Formula, Symmetry, System, Method, Remark, Result
AgInGeS4, I-4, -, MACE-MPA-0+D3(BJ) (machine-learned potential), -, stiffness matrix element C44 20.80 GPa; isotropic Poisson ratio (VRH) 0.345; polycrystalline longitudinal sound velocity 3.463 km/s; polycrystalline transverse sound velocity 1.683 km/s; Debye temperature derived from elastic moduli 195.5 K
NbVO4, P-42_1m, -, DFT (r2SCAN), -, magnetic moment per atom 0.33 Bohr magnetons per atom
HgB2C8N8, P-3m1, at 0.5 GPa, HSE06+D3, -, relative volume variation -2.710 %
SnZr2S3Se3, P3m1, -, LAK, doubtful: it includes the strain energy of another functional's geometry, E_form -1.21 eV per atom
Al8Co, I4/mmm, -, EAM (force field), -, volume 15.9 A^3/atom
NiFe3Zr2, R-3m, -, SevenNet-l3i5 (machine-learned potential), not the ground state, lowest ω_opt(Γ) (< 0 if imaginary) 114.7 cm-1
TaSr2NO3, Immm, -1.5% biaxial strain in the (001) plane, RS-DDH, -, computed energy band gap 1.76 eV
SnPd2Lu2Li2Si, R3m, -, DFT-PBEsol, -, lowest ω_opt(Γ) (< 0 if imaginary) 68.04 cm-1
FrRb2VTe4, I-42m, on the lattice of FrRb2TaTe4, DFT (r2SCAN), -, me* 1.07 m0
Zn2Cd3Te5, R3m, -, SevenNet-l3i5 (machine-learned potential), -, modulus of rigidity (Hill average) 14.29 GPa; VRH Young's modulus 37.99 GPa; stiffness matrix element C11 59.56 GPa; stiffness matrix element C12 27.33 GPa; stiffness matrix element C13 23.11 GPa; stiffness matrix element C33 67.70 GPa
ZnCu4Zr, F-43m, -, PET-OMat-S (machine-learned potential), -, volume 13.9 A^3/atom
NpIr2Si2, P4/nmm, +2.25% uniaxial strain along [001], hybrid DFT (HSE06), not the ground state, volume 16.9 A^3/atom
SrPtGe3, I4mm, -4.5% biaxial strain in the (001) plane, DFT-PBEsol, -, volume 19.4 A^3/atom
AlMo2Ni3, P4/mmm, -, WC, -, mean density of states in a window of roughly ±0.2 eV centred on EF 0.834 states/eV per atom
Zn3MgSe4, C2/m, -, DFT-PBEsol, -, E_form -0.61 eV per atom
FeSbSe, P2_1/c, -2.4% biaxial strain in the (001) plane, DFT (r2SCAN), -, computed smallest valence-to-conduction band gap at the same k-point 0.770 eV
InRu2Ta, Fm-3m, -, hybrid DFT (HSE06), doubtful, computed smallest valence-to-conduction band gap at the same k-point 0.462 eV
FeLaS3, Pnma, -, DFT (r2SCAN), doubtful: it includes the strain energy of another functional's geometry, E_form -1.41 eV per atom
AuUSb2, P4/nmm, -, DFT-PBEsol, -, mean density of states in a window of roughly ±0.4 eV centred on EF 1.649 states/eV per atom; maximum spin magnetic moment on a single atom 2.125 μB
Al8Pt2Rh3Ir3, Fmm2, Fmm2 order with 71% unlike pairs, MS1, doubtful: it includes the strain energy of another functional's geometry, energy relative to the Fmm2 ordering with 57% unlike pairs -4.342 meV atom⁻¹
HfZrOsCo, F-43m, -, MACE-MPA-0 (machine-learned potential), -, modulus of rigidity (Hill average) 69.20 GPa; VRH Young's modulus 184.1 GPa; stiffness matrix element C11 271.3 GPa; stiffness matrix element C12 134.8 GPa; stiffness matrix element C44 69.85 GPa; isotropic Poisson ratio (VRH) 0.330
Sr3Fe2O4Cl2, I4/mmm, -, HSEsol, -, magnetic moment per atom 0.73 Bohr magnetons per atom
InGa5P4Sb2, Pmm2, -, DFT (r2SCAN), -, directionally averaged hole effective mass (harmonic mean) 0.149 m0
Sr2ZrNbO6, Fm-3m, -, DFT-PBEsol, -, E_form -3.11 eV per atom